Simulation summary

We ran MEAM (force field) on intermetallic Co2Cu (space group C2/m, no. 12) and found that its average volume per atom is 11.5 Å^3/atom.
When a (110) surface slab of gallium antimonide (thickness ≈ 9 Å, P substituted for the outermost Sb) is calculated with PBEsol, the average distance from each atom to its closest neighbor is 2.453 Å, the out-of-plane distance between the outermost atoms is 6.254 Å and the shortest interatomic distance between a substituted site and the remainder of the film is 2.354 Å.
We ran PBEsol on a (11-20) slab of B3BiAsSb (space group P3m1, no. 156) (3.7 Å thick film) and found that its average distance from each atom to its closest neighbor is 2.094 Å, its film thickness (nucleus to nucleus) is 2.613 Å and its shortest interatomic distance d_min is 1.958 Å.
We ran r²SCAN on a neutral nitrogen vacancy (V_N) in zinc germanium nitride (space group R-3m, no. 166) (28-site supercell, all Δμ = 0 relative to the elemental phases) and found that its defect formation enthalpy ΔHf is 2.67 eV.
We ran PBE on a neutral iridium vacancy (V_Ir) (site 1 of 4) in intermetallic IrAl (space group P3m1, no. 156) (32-atom supercell at -3% (0001) epitaxial strain) and found that its average outward displacement of the defect's nearest neighbors is -0.045 Å and its max. displacement of host atoms is 0.137 Å.
When neutral antisite zinc on the silicon sublattice (Zn_Si) in CdZnSiO4 (space group I212121, no. 24) (supercell of 28 atoms) is calculated with PBEsol, the average outward displacement of the defect's nearest neighbors is 0.229 Å and the max. displacement of host atoms is 0.343 Å.
When the (11-20) surface of LiMoC2 (space group R-3m) (7.7 Å film) is calculated with r²SCAN, the electronic DOS in a window of about ±0.2 eV centered on the Fermi energy is 0.210 states/eV per atom.
We ran PET-MAD-S 1.6 (machine-learned potential) on In4AsP2N (space group P-42m, no. 111) and found that its longitudinal sound velocity vl (polycrystalline) is 4.595 km s⁻¹, its polycrystalline shear wave velocity is 2.327 km s⁻¹ and its Debye temperature (elastic) is 271.6 K.
When a neutral silicon vacancy (V_Si) in diamond cubic silicon (space group Fd-3m, no. 227) (supercell of 54 atoms) is calculated with rSCAN (remark: doubtful), the cell spin magnetic moment is 0.243 μB and the maximum local spin moment is 0.017 μB.
When a (11-20) slab of ordered Mg0.5Zn0.5O (space group P3m1, no. 156) (8.2 Å thick film) is calculated with PBE+D3(BJ), the computed bandgap energy is 2.11 eV. As measured, Mg0.5Zn0.5O (alloy) has a band gap of 4.5 eV (film).
When a nitrogen-for-oxygen substitution (N_O) (site 2 of 2) in GaAlO3 (gallium aluminum oxide) (space group R32, no. 155) (x_N = 16.7%) is calculated with PBE, the cell length a is 4.968 Å, the c lattice constant is 13.36 Å, the ⟨dNN⟩ (dopant site, 4-fold coordination) is 2.011 Å and the volume change per atom is 2.180 %.
We ran HSE06@PBE on a (010) slab of GaAl2As3 (gallium aluminum arsenide) (space group Imm2, no. 44) (18.1 Å thick film) and found that its computed bandgap energy is 1.56 eV.
When a (10-10) slab of InAlO3 (indium aluminum oxide) (space group P63/mmc, no. 194) (8.5 Å thick film) is calculated with PBEsol, the ionization potential (IP) is 5.78 eV.
We ran PBE on a (0001) slab of intermetallic MnFe2 (space group P-3m1, no. 164) (7.3 Å thick film) (remark: doubtful) and found that its electronic DOS in a window of about ±0.2 eV centered on the Fermi energy is 1.400 states/eV per atom, its spin polarisation of the electronic states near the Fermi level is -7.33 % and its maximum local spin moment is 2.732 μB.
When an ultrathin sheet of ordered GaSe0.5S0.5 is calculated with HSE06@PBE, the computed bandgap energy is 3.07 eV.
We ran PBE on the (010) surface of TaNbAl6 (space group C2/m) (5.8 Å film) and found that its electronic DOS in a window of about ±0.2 eV centered on the Fermi energy is 0.697 states/eV per atom.
We ran CHGNet 0.3.0 (machine-learned potential) on a (100) slab of low cristobalite (silicon dioxide) (5.0 Å thick film) and found that its surface energy γ is 0.54 J/m^2. In experiments on SiO2 (phase not stated), the mean surface energy is 0.287 J/m².
We ran LDA on NaLiTaNbS6 (space group R3, no. 146) and found that its computed bandgap energy is 0.80 eV.
When an oxygen-for-carbon substitution (O_C) in Hf2CSi (space group Imm2, no. 44) (substitution level 1/8) is calculated with SCAN (remark: doubtful: it includes the strain energy of another functional's geometry), the energy of substitution is -3.35 eV.
We ran r²SCAN on a (100) slab of LaIrGe3 (lanthanum iridium germanide) (space group I4mm, no. 107) (6.7 Å thick film) and found that its electronic DOS in a window of about ±0.2 eV centered on the Fermi energy is 0.338 states/eV per atom.
When a neutral germanium vacancy (V_Ge) (site 2 of 3) in Si2CGe (space group P3m1, no. 156) (36-site supercell, all Δμ = 0 relative to the elemental phases) is calculated with PET-OMat-S (machine-learned potential), the defect formation enthalpy ΔHf is -0.67 eV.
When a (100) slab of intermetallic PtCu2 (space group I4/mmm, no. 139) (6.9 Å thick film) is calculated with WC, the electronic DOS in a window of about ±0.2 eV centered on the Fermi energy is 0.504 states/eV per atom.
We ran PBEsol on neutral antisite germanium on the silicon sublattice (Ge_Si) (site 2 of 2) in ordered Ge1.5Si1.5N4 (space group C2, no. 5) (28-site supercell, all Δμ = 0 relative to the elemental phases) and found that its defect formation enthalpy ΔHf is 2.32 eV.
When Zn3Ga2GeO8 (space group Cm, no. 8) is calculated with SevenNet-0 (machine-learned potential), the average volume per atom is 11.2 Å^3/atom.
We ran SevenNet-l3i5 (machine-learned potential) on a (001) slab of ordered Rb0.5Li0.5F (space group C2/c, no. 15) (7.7 Å thick film) and found that its surface energy γ is 0.38 J/m^2.
We ran r²SCAN on Pt4AlTlP3I3 (space group P3m1, no. 156) (remark: doubtful: it includes the strain energy of another functional's geometry) and found that its formation enthalpy is -0.27 eV per atom.
When the (10-10) surface of InGa5P3As3 (space group P31m) (18.1 Å film) is calculated with PBE, the surface energy γ is 0.48 J/m^2.
We ran PBE on LaBiGa2O6 (lanthanum bismuth gallium oxide) (space group R3, no. 146) and found that its cell length a is 5.598 Å and its c lattice constant is 13.65 Å.
When a (111) slab of L12 YIn3 (8.1 Å thick film) is calculated with PET-OMAD-S (machine-learned potential), the surface energy γ is 0.80 J/m^2.
We ran PBEsol on TiPdSi2 (space group Pmc21) and found that its average volume per atom is 14.5 Å^3/atom.
We ran PBEsol on a (010) slab of TiNbSi2 (titanium niobium silicide) (space group Immm, no. 71) (8.9 Å thick film) and found that its surface energy γ is 1.51 J/m^2.
We ran rev-vdW-DF2 on a neutral S vacancy in CoSO (space group P3m1) (27-atom cell) and found that its cell spin magnetic moment is 3.617 μB and its maximum local spin moment is 0.541 μB.